Computed values

| formula | system | theory | remark | result |
|---|---|---|---|---|
| otherwise H-covered Si(001)-2×1, with one Sb atom just under the site | reaction SiHCl3(g) → SiHCl2* + Cl* (dissociative adsorption) at the two atoms of one dimer (bare Si and bare Si), 2.36 nm² cell | r²SCAN+rVV10 | - | d(Si–Si) at the TS (bond formed) 3.03 Å; transition-state interatomic distance of the Cl–Si bond made in the reaction 4.88 Å; TS bond length of the Si–Cl bond that is cleaved 2.06 Å; lower limit of the transition-state imaginary frequency 97 cm-1 |
| an isolated pair of neutral Cr and Ba atoms | lowest electronic state found, spin-unrestricted | scalar-relativistic Hartree-Fock | unlike r2SCAN's | net number of unpaired electrons at 2.2 Å 6; net number of unpaired electrons at 2.4 Å 6; net number of unpaired electrons at 2.6 Å 6 |
| an adlayer of atomic Al on Al/Co-terminated CoAl(110) | 0.91 nm² cell | rev-vdW-DF2 | - | eΦ at an adsorbate coverage of 8.8 per nm² 4.64 eV; layer-averaged Bader charge of the adsorbates at a surface density of 8.8 nm⁻² 0.58 e; eΦ at an adsorbate coverage of 11.0 per nm² 4.58 eV; layer-averaged Bader charge of the adsorbates at a surface density of 11.0 nm⁻² 0.43 e; eΦ at an adsorbate coverage of 13.2 per nm² 4.51 eV; layer-averaged Bader charge of the adsorbates at a surface density of 13.2 nm⁻² 0.33 e |
| amorphous SiO2 surface with an OH density of 4.1 nm⁻² | reaction Mo(cht)(CO)3 → Mo(cht)(CO)2* + CO (Mo(cht)(CO)3 = tricarbonyl(cycloheptatriene)molybdenum) at a full inhibitor layer of trimethoxy(propyl)silane (bound by Si(nPr)(OMe)3 + H* → SiC5H13O2* + CH4O; 2.8 per nm²), 1.45 nm² cell, gas at 10 Pa | transition-state theory on HSE06-D3(BJ)//r²SCAN+rVV10 | not checked against measurements; a structure isn't fully relaxed; from a constrained structure, not a true saddle; one patch of a glass that a learned potential made; the final products' energy is unknown; the slab has a lower form; with estimated vibrations | log10 of net reaction events per site per second at 150 °C, disregarding competing reactions -53.8; log10 of net reaction events per site per second at 250 °C, disregarding competing reactions -43.7; log10 of net reaction events per site per second at 350 °C, disregarding competing reactions -36.9 |
| Si(111) with one H on each top Si atom | etch step (*Si)SiBr3 + HF(g) + H2O(g) → *SiH + H2O(g) + SiBr3F(g) (HF breaking the last Si-Si back bond, with H2O as the proton's relay), 1.15 nm² cell | ωB97M-V//r²SCAN+rVV10 with a CCSD(T) cluster correction | r2SCAN+rVV10 missed its lab check on barriers; a higher saddle may lie on the way; the saddle covers only a later part of the step; the saddle covers only part of the step | E_a,rev (from the adsorbed products) 2.94 eV |
| removal of one hydrogen atom from an isolated TaH3 molecule to leave TaH2 | - | B2GP-PLYP-D3(BJ)//ωB97X-D3(BJ) | not checked against measurements; a ground state's spin is unsure | dissociation energy at 0 K 3.15 eV |
| precursor complex of the gas-phase Mo(CO)5 + C6H5OH reaction yielding MoH(OC6H5)(CO)5 | singlet; second reactant: a molecular model of a phenolic hydroxyl; surface modeled: an oxidised carbon mask, or a resist | ωB97X-D3(BJ) | - | H–O distance (bond broken in the reaction) 0.97 Å; Mayer bond index of the H-O bond that the reaction cleaves 0.95; d(Mo–H) for the bond formed by the reaction 4.65 Å; MBO of the Mo–H bond that forms in the reaction 0.00; d(Mo–O) for the bond formed by the reaction 3.98 Å; MBO of the Mo–O bond that forms in the reaction 0.00 |
| clean (-111) surface of monoclinic ZrO2 | ordered monolayer of the thiol C18H38S (R-SH → RS* + H*, R = octadecyl, H* on a surface anion), 2.25 molecules per nm², 1 per cell | r²SCAN+rVV10 on rev-vdW-DF2 geometries | this kind of calculation missed its lab check; such changes were mostly too negative | change in work function after coating, taken as the vacuum-level step with band bending neglected -0.68 eV |